formula, method, stiffness under even strain [GPa], static permittivity, binding of H2O [kJ/mol]
ATO-type SiO₂ containing 12 bridging CF₂ groups, PBE-D4, 41.2, 3.97, 22.7